DFT results

According to r2SCAN+rVV10, orthorhombic InS (space group Pnnm) has a maximum acousto-optic figure of merit M$_2$ for longitudinal waves of 398.60 10⁻¹⁵ s³/kg, a maximum n⁷p²/(ρv) for Brillouin scattering of 5108 10⁻⁹ m² s/kg, a pressure dependence of the mean index of refraction d⟨n⟩/dP of 88.63 10⁻³ per GPa and a maximum stress-optic coefficient of 41.2 per TPa.
According to DFT (r2SCAN), Ba2InNbO6 (space group Fm-3m) has a maximum acousto-optic figure of merit M$_2$ for longitudinal waves of 0.44 10⁻¹⁵ s³/kg, a maximum n⁷p²/(ρv) for Brillouin scattering of 4.1 10⁻⁹ m² s/kg, a pressure dependence of the mean index of refraction d⟨n⟩/dP of -0.94 10⁻³ per GPa and a maximum stress-optic coefficient of 2.61 per TPa.
At the r2SCAN+rVV10 level, potassium pentasulfide (space group P2$_1$2$_1$2$_1$, #19) shows a maximum acousto-optic figure of merit M$_2$ for longitudinal waves of 124.88 10⁻¹⁵ s³/kg, a maximum n⁷p²/(ρv) for Brillouin scattering of 2060.8 10⁻⁹ m² s/kg, a pressure dependence of the mean index of refraction d⟨n⟩/dP of 71.47 10⁻³ per GPa and a maximum stress-optic coefficient of 45.2 per TPa.
According to r2SCAN+rVV10, CuPO$_4$ (space group C2/c, #15) has a maximum acousto-optic figure of merit M$_2$ for longitudinal waves of 25.62 10⁻¹⁵ s³/kg, a maximum n⁷p²/(ρv) for Brillouin scattering of 962 10⁻⁹ m² s/kg, a pressure dependence of the mean index of refraction d⟨n⟩/dP of 7.40 10⁻³ per GPa and a maximum stress-optic coefficient of 90.25 per TPa.
At the r2SCAN+rVV10 level, spinel magnesium indium sulfide shows a maximum acousto-optic figure of merit M$_2$ for longitudinal waves of 1.10 10⁻¹⁵ s³/kg, a maximum n⁷p²/(ρv) for Brillouin scattering of 5.3 10⁻⁹ m² s/kg, a pressure dependence of the mean index of refraction d⟨n⟩/dP of -1.32 10⁻³ per GPa and a maximum stress-optic coefficient of 9.74 per TPa.
At the r2SCAN+rVV10 level, Hf$_3$SnO$_8$ (space group P2, #3) shows a maximum acousto-optic figure of merit M$_2$ for longitudinal waves of 1.63 10⁻¹⁵ s³/kg, a maximum n⁷p²/(ρv) for Brillouin scattering of 16.4 10⁻⁹ m² s/kg, a pressure dependence of the mean index of refraction d⟨n⟩/dP of 0.05 10⁻³ per GPa and a maximum stress-optic coefficient of 10.08 per TPa.
At the r2SCAN+rVV10 level, LaY$_3$Sc$_4$O$_{12}$ (space group Pm, #6) shows a maximum acousto-optic figure of merit M$_2$ for longitudinal waves of 0.09 10⁻¹⁵ s³/kg, a maximum n⁷p²/(ρv) for Brillouin scattering of 27.4 10⁻⁹ m² s/kg, a pressure dependence of the mean index of refraction d⟨n⟩/dP of 0.56 10⁻³ per GPa and a maximum stress-optic coefficient of 3.45 per TPa.
According to r2SCAN+rVV10, MgZn$_3$Se$_4$ (space group I$\bar{4}$2m, #121) has a maximum acousto-optic figure of merit M$_2$ for longitudinal waves of 3.26 10⁻¹⁵ s³/kg, a maximum n⁷p²/(ρv) for Brillouin scattering of 15.7 10⁻⁹ m² s/kg, a pressure dependence of the mean index of refraction d⟨n⟩/dP of -1.76 10⁻³ per GPa and a maximum stress-optic coefficient of 20.5 per TPa.
According to DFT (r2SCAN), scheelite-type HfSiO4 (space group I41/a) has a maximum acousto-optic figure of merit M$_2$ for longitudinal waves of 0.57 10⁻¹⁵ s³/kg, a maximum n⁷p²/(ρv) for Brillouin scattering of 12.4 10⁻⁹ m² s/kg, a pressure dependence of the mean index of refraction d⟨n⟩/dP of -0.39 10⁻³ per GPa and a maximum stress-optic coefficient of 3.69 per TPa.
At the r2SCAN+rVV10 level, bismuth titanium niobate (space group P2$_1$, #4) shows a maximum acousto-optic figure of merit M$_2$ for longitudinal waves of 7.43 10⁻¹⁵ s³/kg, a maximum n⁷p²/(ρv) for Brillouin scattering of 365 10⁻⁹ m² s/kg, a pressure dependence of the mean index of refraction d⟨n⟩/dP of 8.24 10⁻³ per GPa and a maximum stress-optic coefficient of 8.64 per TPa.
At the r2SCAN+rVV10 level, perovskite SmGaO$_3$ shows a maximum acousto-optic figure of merit M$_2$ for longitudinal waves of 0.62 10⁻¹⁵ s³/kg, a maximum n⁷p²/(ρv) for Brillouin scattering of 6.0 10⁻⁹ m² s/kg, a pressure dependence of the mean index of refraction d⟨n⟩/dP of -1.02 10⁻³ per GPa and a maximum stress-optic coefficient of 3.05 per TPa.
At the r2SCAN+rVV10 level, wurtz-kesterite copper zinc silicon sulfide shows a maximum acousto-optic figure of merit M$_2$ for longitudinal waves of 3.92 10⁻¹⁵ s³/kg, a maximum n⁷p²/(ρv) for Brillouin scattering of 346.6 10⁻⁹ m² s/kg, a pressure dependence of the mean index of refraction d⟨n⟩/dP of 3.44 10⁻³ per GPa and a maximum stress-optic coefficient of 19.7 per TPa.
According to DFT (r2SCAN), rutile GeO2 (space group P42/mnm) has a maximum acousto-optic figure of merit M$_2$ for longitudinal waves of 2.22 10⁻¹⁵ s³/kg, a maximum n⁷p²/(ρv) for Brillouin scattering of 194.4 10⁻⁹ m² s/kg, a pressure dependence of the mean index of refraction d⟨n⟩/dP of -3.47 10⁻³ per GPa and a maximum stress-optic coefficient of 3.74 per TPa.
According to r2SCAN+rVV10, Cd$_3$In$_2$S$_6$ (space group R3, #146) has a maximum acousto-optic figure of merit M$_2$ for longitudinal waves of 20.22 10⁻¹⁵ s³/kg, a maximum n⁷p²/(ρv) for Brillouin scattering of 559 10⁻⁹ m² s/kg, a pressure dependence of the mean index of refraction d⟨n⟩/dP of 15.79 10⁻³ per GPa and a maximum stress-optic coefficient of 31.22 per TPa.
At the DFT (r2SCAN) level, wurtzite zinc sulfide (space group P6$_3$mc, #186) shows a maximum acousto-optic figure of merit M$_2$ for longitudinal waves of 1.48 10⁻¹⁵ s³/kg, a maximum n⁷p²/(ρv) for Brillouin scattering of 61.5 10⁻⁹ m² s/kg, a pressure dependence of the mean index of refraction d⟨n⟩/dP of 0.71 10⁻³ per GPa and a maximum stress-optic coefficient of 13.46 per TPa.
At the r2SCAN+rVV10 level, CsRbSe5 (space group P212121) shows a maximum acousto-optic figure of merit M$_2$ for longitudinal waves of 949.17 10⁻¹⁵ s³/kg, a maximum n⁷p²/(ρv) for Brillouin scattering of 5089.5 10⁻⁹ m² s/kg, a pressure dependence of the mean index of refraction d⟨n⟩/dP of 142.15 10⁻³ per GPa and a maximum stress-optic coefficient of 164.6 per TPa.